Calculated properties

With PBEsol on HSE06 geometries, we obtain for the Ge$_{Y}$–H$_{i}$ pair in cubic Y$_2$O$_3$ (Ia-3) (net charge -1, electron spin 1/2, host Y site with 6 bonds to O averaging 2.28 Å, symmetry close to C1) (remark: this charge is never the stable one) a total germanium spin population of 0.42 electrons, a total hydrogen spin population of 0.13 electrons, a total oxygen spin population of 0.31 electrons and a total yttrium spin population of 0.14 electrons.

Calculations on the Sn$_{Ge}$–H$_{i}$ pair in diamond-cubic Ge (approximately trigonal (C_3v) centre, charge q = 0, spin state S = 1/2, lattice constants from experiment) with r2SCAN on HSE06 geometries (remark: this charge is never the stable one; sensitive to the k-mesh) yield a total germanium spin population of 0.58 electrons, a total hydrogen spin population of 0.15 electrons and a total tin spin population of 0.26 electrons.

With r2SCAN on HSE06 geometries, we obtain for a Pt$_{Ge}$ center in tetragonal GeO$_2$ (charge +1, spin 1/2, about D2h symmetry) a total germanium spin population of -0.02 electrons, a total oxygen spin population of 0.65 electrons and a total platinum spin population of 0.37 electrons.

Calculations on a Mn$_{Si}$ center in zinc-blende Si$_{0.5}$Ge$_{0.5}$ (ordered alloy, paramagnetic S = 3/2 centre, net charge 0, ~C3v) with r2SCAN on HSE06 geometries (remark: may be spin-contaminated; sensitive to the k-mesh) yield a total germanium spin population of -0.80 electrons, a total manganese spin population of 4.07 electrons and a total silicon spin population of -0.27 electrons.

With PBEsol on HSE06 geometries, we obtain for the Ge$_{Si}$–Zr$_{Si}$ pair in alpha-quartz SiO$_2$ (P3$_2$21) (spin-1/2 center with charge -1 and roughly C1 symmetry) (remark: a lower, rearranged state exists) a total germanium spin population of 0.49 electrons, a total oxygen spin population of 0.47 electrons, a total silicon spin population of 0.03 electrons and a total zirconium spin population of 0.01 electrons.